First-principles data

Compound	Case	Theory	Remark	Lower limit of the base-10 logarithm of the rate of uptake on TiSi2(001) relative to that on SiO2 at 400 °C	Lower limit of the base-10 logarithm of the rate of uptake on TiSi2(001) relative to that on SiO2 at 550 °C	Upper bound of the log10 uptake-rate ratio of TiSi2(001) to SiO2 at 400 °C	Upper bound of the log10 uptake-rate ratio of TiSi2(001) to SiO2 at 550 °C
bare C54-TiSi2(001) surface relative to amorphous SiO2 (OH density 4.1 nm⁻²)	initial uptake of MoCl5 after the inhibitor acetylacetone (enol) (100 Pa; a full layer wherever it stays), precursor pressure of 10 Pa	transition-state theory on rev-vdW-DF2//r²SCAN+rVV10 (no better than guessing on published processes)	this method missed its lab check on sticking probabilities; first steps on ideal surfaces, not a film's selectivity; one patch of a glass that a learned potential made; the limits are for a further step that takes 1 s or no time; the slab has a lower form; this approach missed its lab check on selectivity; uptake on SiO2 may be too low; uptake on TiSi2(001) may be too high	-1.0	-3.2	2.5	2.8